r2SCAN on HSE06 geometries predicts that the Ru_Al defect in wurtzite AlN (charge -1, spin 1, about C3v symmetry, nucleus: N with 4 Al at 1.86 to 1.89 Å, 4.8 Å from the atom with the most spin, mean of 6 alike) (remark: the ground state is unsure; in a test radical the isotropic part was over 25% off the all-electron value) has an isotropic ¹⁴N hyperfine coupling a of 1.43 MHz and an axial ¹⁴N hyperfine coupling b (A∥ = a + 2b) of 0.22 MHz.
r2SCAN on HSE06 geometries predicts that Al on B's site next to B on N's site in h-BN (P63/mmc) (at the measured lattice, charge -1, spin 1/2, about Cs symmetry, nucleus: N with 3 B at 1.42 to 1.53 Å, 2.62 Å from the atom with the most spin, mean of 2 alike) (remark: in a test radical the isotropic part was over 25% off the all-electron value) has an isotropic ¹⁴N hyperfine coupling a of 7.12 MHz and an axial ¹⁴N hyperfine coupling b (A∥ = a + 2b) of 1.44 MHz.
r2SCAN on HSE06 geometries predicts that Hg on Ga's site in wurtzite GaN (P63mc) (charge +1, spin 1, about Cs symmetry, nucleus: N with 3 Ga at 1.91 to 1.95 Å and 1 Hg at 2.12 Å, 3.57 Å from the atom with the most spin, mean of 2 alike) (remark: in a test radical the isotropic part was over 25% off the all-electron value) has an isotropic ¹⁴N hyperfine coupling a of 3.79 MHz and an axial ¹⁴N hyperfine coupling b (A∥ = a + 2b) of 2.74 MHz.
HSE06 gives N on O's site next to Si on Hf's site in HfSiO4 (I41/amd) (charge -2, spin 1/2, about C1 symmetry, nucleus: N with 2 Si at 1.65 to 1.68 Å and 1 Hf at 2.15 Å, part of the defect, 1.68 Å from the atom with the most spin) an isotropic ¹⁴N hyperfine coupling a of 23.8 MHz, an axial ¹⁴N hyperfine coupling b (A∥ = a + 2b) of 3.54 MHz, a net spin on the atom (in its Voronoi cell) of 0.065 electrons, a net s spin on the atom (in its PAW sphere) of 0.008 electrons and a net p spin on the atom (in its PAW sphere) of 0.043 electrons.
DD-PBE0 on HSE06 geometries predicts that the Al_Si-O_N complex in Si₂N₂O (Cmc2₁, no. 36) (charge -1, spin 1/2, about C1 symmetry, nucleus: N with 3 Si at 1.72 to 1.74 Å, 1.74 Å from the atom with the most spin) (remark: this charge is never the stable one) has an isotropic ¹⁴N hyperfine coupling a of 25.3 MHz, an axial ¹⁴N hyperfine coupling b (A∥ = a + 2b) of 3.28 MHz, a quadrupole coupling eQVzz/h of ¹⁴N of -2.13 MHz and a net spin on the atom (in its Voronoi cell) of 0.065 electrons.
r2SCAN on HSE06 geometries gives the Bi_Si defect in beta-Si₃N₄ (P6₃/m, no. 176) (charge 0, spin 1/2, about Cs symmetry, nucleus: N with 2 Si at 1.70 Å and 1 Bi at 2.09 Å, 3.32 Å from the atom with the most spin) (remark: this charge is never the stable one; in a test radical the isotropic part was over 25% off the all-electron value) an isotropic ¹⁴N hyperfine coupling a of 36.7 MHz and an axial ¹⁴N hyperfine coupling b (A∥ = a + 2b) of 4.86 MHz.